{"compound": "Pbcn HfO2 (010) slab in vacuum (4 cation layers)", "system": "indexed on a 4.9 × 5.7 × 5.2 Å cell, bare", "method": "r2SCAN+rVV10", "remark": "the same calculation in HSE06 missed its lab check; the k-mesh can miss a band edge", "ionization energy from the bulk VBM averaged over both surfaces [eV]": 7.89}
{"compound": "free-standing (001) slab of tetragonal (P42/nmc) ZrO2 with 2 cation layers", "system": "indexed on a 3.6 × 3.6 × 5.2 Å cell, bare", "method": "one-shot HSE06 on r2SCAN+rVV10 orbitals and geometries", "remark": "this method missed its lab check; the k-mesh can miss a band edge", "ionization energy from the bulk VBM averaged over both surfaces [eV]": 8.20}
{"compound": "a free-standing (001) film of 2 cation layers cut from polar orthorhombic (Pca21) Hf0.5Zr0.5O2", "system": "polar axis c, Hf and Zr in alternate planes, with 1 × (OH⁻ added on the positive face and H⁺ added on the negative face) per 26 Å² cell", "method": "r2SCAN+rVV10", "remark": "not checked against measurements; it may have no barrier to the lower form; sensitive to the arrangement of H; only metastable; the k-mesh can miss a band edge", "ionization potential (IP) on the positive-polarization side [eV]": 6.76, "ionisation energy at the polarisation's negative face [eV]": 6.37, "P+ surface electron affinity [eV]": 2.69, "electron affinity of the negative polar surface [eV]": 2.30, "calculated E_gap (counting any surface states) [eV]": 4.07}